At the PET-OMat-S (machine-learned potential) level, Fe13Ga3 [Amm2] (at 2.5 GPa) shows a volume of 11.7 Å³ per atom. According to PET-MAD-S 1.6 (machine-learned potential), rhombohedral Nb3Ru4Sn [R-3m] (remark: doubtful: the cell is unstable against strain in DFT) has a bulk modulus B0 of 183 GPa. At the GGA-PBEsol level, tetragonal CdCrSi4O10 [P4/ncc] shows a net magnetization of 0.25 μ_B/atom. At the TPSSh level, monoclinic Al2SSe2 [Cc] shows a computed lowest direct band-gap energy E_dir of 3.594 eV. At the GGA-PBEsol level, CoAgCu2Al6 [P3m1] shows a heat of formation of -0.26 eV atom⁻¹. According to GGA-PBEsol, trigonal Na2PtC6N6 [P-31m] (remark: doubtful) has a harmonic average of the effective mass of holes over crystal directions of 3.428 m_0. According to HSE, Fe2Mn [P-3m1] (remark: doubtful: it includes the strain energy of another functional's geometry) has a heat of formation of 0.55 eV atom⁻¹. According to BEEF-vdW, Mo4MnGaSe8 [F-43m] (-2% biaxial strain in the (111) plane) has a net magnetization of 0.29 μ_B/atom. According to rMGGAC, cubic BeHg3S4 [P-43m] (at a pressure of 1 GPa) has a harmonic average of the effective mass of holes over crystal directions of 0.936 m_0 and a median of the optical transition energies of 6.132 eV. At the DFT-LDA level, VTiMoS6 [P3m1] (remark: doubtful: it includes the strain energy of another functional's geometry) shows a heat of formation of -1.24 eV atom⁻¹. At the r²SCAN level, V2Pd2GeSi [Pmc21] shows a net magnetization of 0.47 μ_B/atom. According to GGA-PBEsol, cubic Rh4Co4Hg4Al3Ga [P-43m] (at a pressure of 1.5 GPa) has a cell parameter a of 6.088 Å, a ρ of 11.78 g/cm^3, an average nearest-neighbour interatomic distance of 2.633 Å, a d_min(Rh–first shell) of 2.635 Å, a d_max from Rh to its first coordination shell of 2.638 Å and a volume change of -0.797 %. At the GGA-PBEsol level, Be3Hg3SeTe5 [P3m1] shows a ρ of 6.875 g/cm^3, an average nearest-neighbour interatomic distance of 2.506 Å, a cell parameter a of 4.203 Å, a length of lattice vector c of 21.25 Å and an average of the 4 shortest interatomic distances from the Hg site of 2.734 Å. At the HSE12 level, Fe6In2SnPb3 [Imm2] (at 6 GPa) (remark: not the ground state) shows a net magnetization of 1.36 μ_B/atom. According to r²SCAN, rhombohedral Na3LuCl6 [R3] (remark: doubtful) has an electron effective mass of 2.15 m_0. According to RS-DDH, tetragonal Rb2LiAuH6 [I4/mmm] (uniaxially strained by -0.5% along [100]) has a computed lowest direct band-gap energy E_dir of 4.705 eV. According to WC, tetragonal Rb2Sc2As2S [I4/mmm] has a DOS near EF (about ±0.2 eV) of 0.319 states/eV per atom. According to GGA-PBEsol, rhombohedral Ba6Re2N6O [R-3] (ε_biax = +0.8% in the (0001) plane) has a cell parameter a of 8.115 Å, a length of lattice vector c of 16.98 Å, a ρ of 6.669 g/cm^3, an average nearest-neighbour interatomic distance of 2.225 Å, a d_min(N–first shell) of 1.812 Å and a d_max from N to its first coordination shell of 1.812 Å. According to HSE, InGa5AsP5 [P3m1] (remark: doubtful: it includes the strain energy of another functional's geometry) has a heat of formation of -0.44 eV atom⁻¹. At the GGA-PBEsol level, orthorhombic BaAg2HfSe4 [I222] shows a polycrystalline transverse sound velocity of 1.174 km/s and a Debye temperature from elastic constants of 131.8 K. At the GGA-PBEsol level, monoclinic Bi2InSe4Cl [C2/m] shows a heat of formation of -0.53 eV atom⁻¹. At the GGA-PBEsol level, tetragonal ordered ZnSe0.2Te0.8 [I-4] shows a volume of 26.8 Å³ per atom. According to r2SCAN+D3(BJ), ClF [P21/c] has a volume of 17.9 Å³ per atom. According to r²SCAN, NiB4 [R-3m] (+1.6% biaxial strain in the (0001) plane) has a volume of 7.4 Å³ per atom. According to B3LYP, GaAs5Se6Te3 [P3m1] has a computed band-gap energy of 0.92 eV. At the PBEsol+DMFT level, orthorhombic Ni8Al2P [Immm] (uniaxially strained by +1.2% along [100]) shows a maximum dynamically screened moment of a d shell in the paramagnetic state of 0.106 Bohr magnetons, a maximum equal-time d-shell moment of 1.006 Bohr magnetons and a quasiparticle mass enhancement factor m*/mb of 1.428. According to optB88-vdW, monoclinic Ni10HgAu [C2/m] has a net magnetization of 0.40 μ_B/atom. According to PET-OMat-S (machine-learned potential), orthorhombic Y2HfO5 [Cmcm] (ε_biax = +1.2% in the (001) plane) has a total energy per atom referenced to zero strain of 3.964 meV atom⁻¹ and an average in-plane stress (σxx + σyy)/2 (tensile > 0) of 3.327 GPa. At the GGA-PBEsol level, rhombohedral Cs2InBiI6 [R3] (under +0.75% shear between [1-100] and [0001]) shows an average nearest-neighbour interatomic distance of 3.244 Å, a d_min(I–first shell) of 3.063 Å and a d_max from I to its first coordination shell of 3.211 Å. At the PET-OMat-S (machine-learned potential) level, rhombohedral Sc4Pd2AgIn [R-3m] shows a volume of 19.8 Å³ per atom. According to PET-OMat-S (machine-learned potential), tetragonal Ti2MnIr2PdGa2 [P-4m2] has a softest optical mode frequency at q = 0 (negative if unstable) of 106.0 cm⁻¹. At the GGA-PBEsol level, β-Y2NCl3 [C2/m] shows an electron effective mass of 1.40 m_0.